Simulation summary

Crystal & System & Theory & Remark & pre-reaction adsorption energy (negative = favorable) [eV] & ΔE_rxn from isolated reactants to product [eV] \\
\hline
(0001) surface of β-Si3N4 terminated by F (6.0 nm⁻²) and NH (6.0 nm⁻²) & etch step (*N)2SiF2 + CH3F(g) → (*N)SiF3 + *N(CH3) (CH3F breaking the Si-N back bond; once the site has reacted with 1 HF; the site also has a dative bond to *NH2), 1.50 nm² cell & RPBE//r²SCAN+rVV10 & not checked against measurements & 0.03 & 1.25 \\